First-principles data

The dilute limit of P doping in Hf₃N₄Sc in Pm3̄m was studied in r²SCAN, where its heat of solution of P on N's site equals 0.14 eV, its heat of solution of P on N's site at saturation equals 2.64 eV and its change of volume by one atom of P on N's site equals 12.2 Å³. A dilute P solute in Ti5TaN6 in C2/m was studied in r²SCAN, where its heat of solution of P on N's site equals 1.88 eV, its heat of solution of P on N's site at saturation equals 3.55 eV and its change of volume by one atom of P on N's site equals 11.5 Å³.